Computed values

With PET-OMat-S (machine-learned potential), we obtain for CuAu-ordered Ga2SbAs in P-4m2 a Debye temperature derived from elastic moduli of 279.0 K. With PBEsol, we obtain for BaHfO6SrTi in #47 a Debye temperature derived from elastic moduli of 554.0 K. With PBEsol, we obtain for Hf3ZrCN in Amm2 a Debye temperature derived from elastic moduli of 402.1 K. With PET-MAD-S 1.6 (machine-learned potential), we obtain for SnSi in F-43m a Debye temperature derived from elastic moduli of 273.8 K. With PET-OMat-S (machine-learned potential), we obtain for AuCo3Sn4 in #10 a Debye temperature derived from elastic moduli of 252.9 K. Calculations on GeO8SiSn2 in #44 with MACE-MPA-0+D3(BJ) (machine-learned potential) yield a Debye temperature derived from elastic moduli of 586.9 K. With PBE, we obtain for L12 AgPt3 in #221 a Debye temperature derived from elastic moduli of 245.6 K. With PBE, we obtain for HfWC in P3m1 a Debye temperature derived from elastic moduli of 390.3 K. With PBE, we obtain for As3Hg2I in #15 a Debye temperature derived from elastic moduli of 156.2 K. Calculations on Se2Te3Zn5 in #160 with PBEsol yield a Debye temperature derived from elastic moduli of 239.4 K. With MACE-MPA-0 (machine-learned potential), we obtain for NbO6PbSrZr in #10 a Debye temperature derived from elastic moduli of 407.1 K. With MACE-MPA-0 (machine-learned potential), we obtain for HfS4Sn in #74 a Debye temperature derived from elastic moduli of 252.4 K. Calculations on GeIn2O7Si in #8 with MACE-MPA-0 (machine-learned potential) yield a Debye temperature derived from elastic moduli of 450.5 K. Calculations on Cd2SeTe in #115 with LDA yield a Debye temperature derived from elastic moduli of 173.0 K. With PET-OMAD-S (machine-learned potential), we obtain for CuLi2S4V in #111 a Debye temperature derived from elastic moduli of 208.6 K. Calculations on CuAu-I AlAs2In with PBE+D3 yield a Debye temperature derived from elastic moduli of 294.7 K.